Calculations on cubic lithium selenide (110) on top of half-Heusler LiAlGe(110), fit 2 with r2SCAN+rVV10 with HSE06 band edges yield a valence offset (film less substrate) of -2.64 eV and a conduction offset (film less substrate) of 0.708 eV.
Calculations on orthorhombic LaRh(111) grown on orthorhombic Si<sub>2</sub>CN<sub>4</sub>(100) with r2SCAN+rVV10 (remark: this method failed a lab check: work of separation) yield a work of separation of 2.24 J/m².